{"compound": "unsupported (0001) nanosheet of 10 cation layers taken from the wurtzite polymorph of AlN (P6_3mc)", "system": "2×2 surface unit cell (33 Å²) with 3 each of OH⁻ and H⁺ adsorbed on the positive and negative sides, respectively", "method": "r2SCAN+rVV10", "remark": "not checked against measurements", "diagonal component of the surface stress tensor along the 6.20 Å cell edge (tension positive) [N/m]": 3.26, "in-plane surface stress normal to the 6.20 Å lattice vector (positive = tensile) [N/m]": 3.42, "magnitude of the surface shear stress along the 6.20 Å cell edge [N/m]": 0.29}